## TiPtS4 (P-3m1), neutral Pt interstitial, 24-atom cell, from the pure elements
r2SCAN+rVV10 results
remark: doubtful: it includes the strain energy of another functional's geometry
energy of formation: 0.92 eV

## Ba3Ru2BiO9 (P-3m1), neutral v_{Ru} defect, 30-atom cell, μi = μi(pure element)
HSE06 results
remark: doubtful: it includes the strain energy of another functional's geometry
energy of formation: 3.67 eV

## HfTiMoNi (P4mm), neutral Hf vacancy, 32-atom cell
HSE12 results
density of states within about 0.4 eV of the Fermi energy: 0.532 states/eV per atom

## TaAlSi (0001) (P3_212), film thickness 6.7 Å
rev-vdW-DF2 results
vacuum work function: 4.19 eV

## Y4NbN5 (110) (I4), film thickness 15.8 Å
r2SCAN+SOC results
density of states within about 0.2 eV of the Fermi energy: 0.340 states/eV per atom

## MgLaSn (P6_3/mmc), neutral v_{Mg} defect, 36-site supercell
PBEsol results
density of states within about 0.4 eV of the Fermi energy: 0.525 states/eV per atom

## La3AlO (Pm-3m), N_{O} defect, 1 of 8 replaced
r²SCAN results
substitution energy: 2.72 eV

## BaSn2O3 (001) (Imma), film thickness 5.1 Å
SevenNet-0+D3(BJ) (machine-learned potential) results
E_surf: 0.27 J/m2

## tricobalt boride (Co3B) (Pnma), (100) slab, film thickness 5.1 Å
PBEsol results
net magnetization: 0.93 μB/atom

## silver metaborate (AgBO2) (I-42d), (110) slab, film thickness 4.9 Å
PBEsol results
electron affinity: 4.03 eV

## BaScAs (101) (P4/nmm), film thickness 7.9 Å
PET-MAD-S 1.6 (machine-learned potential) results
E_surf: 0.85 J/m2

## CaNiIn2 (Cmcm), (001) surface, 15.0 Å film
r²SCAN results
E_surf: 1.18 J/m2

## Ta3W4Cr (P4/mmm)
PET-OMat-S (machine-learned potential) results
formation enthalpy: -0.03 eV per atom

## NbW3S3Se5 (Cm)
r2SCAN+rVV10 results
density of states within about 0.4 eV of the Fermi energy: 0.284 states/eV per atom

## IrNi3Se8, neutral Ir_{Ni} defect in a sheet, 36-site supercell
PBEsol results
vacuum work function: 5.23 eV

## ZrAu2Ga (Fm-3m)
TASK results
remark: doubtful
density of states within about 0.2 eV of the Fermi energy: 0.317 states/eV per atom